Calculated properties

We ran HSE06 on Co2Ge2Sr [Fmmm, #69] and found that its DOS within ~0.4 eV of EF is 0.224 states/eV per atom and its ω_max(Γ) of the simulation cell is 307.0 1/cm.